Calculated properties

amorphous Zn-doped In2O3 (19 cation % Zn) by r²SCAN+rVV10 (remark: a learned potential made the glass) => harmonic heat capacity at 100 K 0.173 J/g·K, harmonic heat capacity at 150 K 0.250 J/g·K, harmonic heat capacity at 200 K 0.307 J/g·K, harmonic heat capacity at 250 K 0.348 J/g·K, harmonic heat capacity at 300 K 0.376 J/g·K, harmonic heat capacity at 400 K 0.411 J/g·K
Co-Hf-Ni-Fe amorphous alloy (18 at.% Hf, 17 at.% Ni and 12 at.% Fe, balance Co) by r2SCAN (remark: a learned potential made the glass) => harmonic heat capacity at 100 K 0.185 J/g·K, harmonic heat capacity at 150 K 0.240 J/g·K, harmonic heat capacity at 200 K 0.267 J/g·K, harmonic heat capacity at 250 K 0.282 J/g·K, harmonic heat capacity at 300 K 0.290 J/g·K, harmonic heat capacity at 400 K 0.299 J/g·K
amorphous Zn36Sn31In20W13 oxide by r²SCAN+rVV10 (remark: a learned potential made the glass) => harmonic heat capacity at 500 K 0.446 J/g·K, harmonic heat capacity at 600 K 0.460 J/g·K
amorphous Al59Ge41 oxide by r²SCAN+rVV10 (remark: a learned potential made the glass) => harmonic heat capacity at 500 K 0.779 J/g·K, harmonic heat capacity at 600 K 0.818 J/g·K
a-As-Te-Ge (40 at.% Te and 18 at.% Ge, balance As) by r²SCAN+rVV10 (remark: a learned potential made the glass) => harmonic heat capacity at 500 K 0.257 J/g·K, harmonic heat capacity at 600 K 0.258 J/g·K
amorphous W58B27Ta15 by r2SCAN (remark: a learned potential made the glass) => harmonic heat capacity at 100 K 0.0975 J/g·K, harmonic heat capacity at 150 K 0.123 J/g·K, harmonic heat capacity at 200 K 0.138 J/g·K, harmonic heat capacity at 250 K 0.149 J/g·K, harmonic heat capacity at 300 K 0.157 J/g·K, harmonic heat capacity at 400 K 0.166 J/g·K
amorphous Hf79Al21 oxynitride with 7% N by r²SCAN+rVV10 (remark: a learned potential made the glass) => harmonic heat capacity at 500 K 0.355 J/g·K, harmonic heat capacity at 600 K 0.368 J/g·K
Fe-Ni-B amorphous alloy (16 at.% Ni and 15 at.% B, balance Fe) by r2SCAN (remark: a learned potential made the glass) => harmonic heat capacity at 100 K 0.237 J/g·K, harmonic heat capacity at 150 K 0.332 J/g·K, harmonic heat capacity at 200 K 0.387 J/g·K, harmonic heat capacity at 250 K 0.420 J/g·K, harmonic heat capacity at 300 K 0.441 J/g·K, harmonic heat capacity at 400 K 0.465 J/g·K
amorphous Co65Fe22Nb13 by r2SCAN (remark: a learned potential made the glass; some cells are partly ordered) => harmonic heat capacity at 100 K 0.226 J/g·K, harmonic heat capacity at 150 K 0.301 J/g·K, harmonic heat capacity at 200 K 0.337 J/g·K, harmonic heat capacity at 250 K 0.357 J/g·K, harmonic heat capacity at 300 K 0.369 J/g·K, harmonic heat capacity at 400 K 0.381 J/g·K
amorphous Ta71Hf17Zr12 oxide by r²SCAN+rVV10 (remark: a learned potential made the glass) => harmonic heat capacity at 500 K 0.356 J/g·K, harmonic heat capacity at 600 K 0.369 J/g·K
amorphous lanthanum hafnium oxide (La0.83Hf0.17O1.585) by r²SCAN+rVV10 (remark: a learned potential made the glass) => harmonic heat capacity at 500 K 0.353 J/g·K, harmonic heat capacity at 600 K 0.360 J/g·K
amorphous zirconium tungsten oxide (W/(Zr+W) = 0.4) by r²SCAN+rVV10 (remark: a learned potential made the glass) => harmonic heat capacity at 100 K 0.161 J/g·K, harmonic heat capacity at 150 K 0.239 J/g·K, harmonic heat capacity at 200 K 0.298 J/g·K, harmonic heat capacity at 250 K 0.343 J/g·K, harmonic heat capacity at 300 K 0.376 J/g·K, harmonic heat capacity at 400 K 0.421 J/g·K
amorphous Bi50Ti50 oxide by r²SCAN+rVV10 (remark: a learned potential made the glass) => harmonic heat capacity at 100 K 0.159 J/g·K, harmonic heat capacity at 150 K 0.227 J/g·K, harmonic heat capacity at 200 K 0.279 J/g·K, harmonic heat capacity at 250 K 0.316 J/g·K, harmonic heat capacity at 300 K 0.343 J/g·K, harmonic heat capacity at 400 K 0.377 J/g·K
amorphous niobium titanium tungsten silicon oxide (Ti/(Nb+Ti+W+Si) = 0.14, W/(Nb+Ti+W+Si) = 0.11, Si/(Nb+Ti+W+Si) = 0.07) by r²SCAN+rVV10 (remark: a learned potential made the glass; the cells have voids) => harmonic heat capacity at 500 K 0.571 J/g·K, harmonic heat capacity at 600 K 0.594 J/g·K
amorphous zinc magnesium tin indium oxide (Mg/(Zn+Mg+Sn+In) = 0.27, Sn/(Zn+Mg+Sn+In) = 0.22, In/(Zn+Mg+Sn+In) = 0.15) by r²SCAN+rVV10 (remark: a learned potential made the glass) => harmonic heat capacity at 100 K 0.198 J/g·K, harmonic heat capacity at 150 K 0.298 J/g·K, harmonic heat capacity at 200 K 0.375 J/g·K, harmonic heat capacity at 250 K 0.432 J/g·K, harmonic heat capacity at 300 K 0.472 J/g·K, harmonic heat capacity at 400 K 0.522 J/g·K
amorphous tantalum hafnium strontium zirconium oxide (Hf/(Ta+Hf+Sr+Zr) = 0.3, Sr/(Ta+Hf+Sr+Zr) = 0.15, Zr/(Ta+Hf+Sr+Zr) = 0.13) by r²SCAN+rVV10 (remark: a learned potential made the glass) => harmonic heat capacity at 500 K 0.362 J/g·K, harmonic heat capacity at 600 K 0.374 J/g·K
amorphous Ga30Ge10Te44Se16 by r²SCAN+rVV10 (remark: a learned potential made the glass) => harmonic heat capacity at 500 K 0.254 J/g·K, harmonic heat capacity at 600 K 0.255 J/g·K
amorphous zinc germanium tungsten oxide (Zn0.77Ge0.13W0.1O1.33) by r²SCAN+rVV10 (remark: a learned potential made the glass) => harmonic heat capacity at 100 K 0.217 J/g·K, harmonic heat capacity at 150 K 0.304 J/g·K, harmonic heat capacity at 200 K 0.369 J/g·K, harmonic heat capacity at 250 K 0.417 J/g·K, harmonic heat capacity at 300 K 0.453 J/g·K, harmonic heat capacity at 400 K 0.499 J/g·K
amorphous aluminum strontium oxide (Sr/(Al+Sr) = 0.43) by r²SCAN+rVV10 (remark: a learned potential made the glass) => harmonic heat capacity at 500 K 0.674 J/g·K, harmonic heat capacity at 600 K 0.701 J/g·K
amorphous Ti53Ga30Si17 oxide by r²SCAN+rVV10 (remark: a learned potential made the glass) => harmonic heat capacity at 500 K 0.757 J/g·K, harmonic heat capacity at 600 K 0.790 J/g·K
amorphous Ge23Sb23Te54 by r²SCAN+rVV10 (remark: a learned potential made the glass) => harmonic heat capacity at 500 K 0.218 J/g·K, harmonic heat capacity at 600 K 0.218 J/g·K
a-Ge-S-Sn (35 at.% S and 15 at.% Sn, balance Ge) by r²SCAN+rVV10 (remark: a learned potential made the glass) => harmonic heat capacity at 500 K 0.372 J/g·K, harmonic heat capacity at 600 K 0.375 J/g·K
amorphous Si65N30O5 at 2.504 g/cm³ by r²SCAN+rVV10 (remark: a learned potential made the glass) => harmonic heat capacity at 100 K 0.233 J/g·K, harmonic heat capacity at 150 K 0.396 J/g·K, harmonic heat capacity at 200 K 0.531 J/g·K, harmonic heat capacity at 250 K 0.636 J/g·K, harmonic heat capacity at 300 K 0.719 J/g·K, harmonic heat capacity at 400 K 0.832 J/g·K
amorphous zinc germanium oxide (Zn0.8Ge0.2O1.2) by r²SCAN+rVV10 (remark: a learned potential made the glass) => harmonic heat capacity at 100 K 0.238 J/g·K, harmonic heat capacity at 150 K 0.333 J/g·K, harmonic heat capacity at 200 K 0.405 J/g·K, harmonic heat capacity at 250 K 0.458 J/g·K, harmonic heat capacity at 300 K 0.497 J/g·K, harmonic heat capacity at 400 K 0.547 J/g·K